Ba6Si2Sb in Immm by DFT (r2SCAN) => bulk modulus −V(∂P/∂V) 18.8 GPa
Ca2Bi2O2S3 in C2/m by DFT (r2SCAN) => bulk modulus −V(∂P/∂V) 41.6 GPa
BiIn2AlSe6 in C2/c by r2SCAN+rVV10 => bulk modulus −V(∂P/∂V) 13.3 GPa
Cu3P11 in Cm by DFT (r2SCAN) => bulk modulus −V(∂P/∂V) 72.7 GPa